formula & space group & case & method & result \\
\hline
monoclinic HfO2 & P21/c & Sr on Hf's site next to Sr on Hf's site & HSE06 hybrid DFT & net spin moment (charge -4) 0 μB \\
germanium & - & interstitial H atom next to an interstitial F atom & HSE06 hybrid DFT & net spin moment (charge 0) 0 μB \\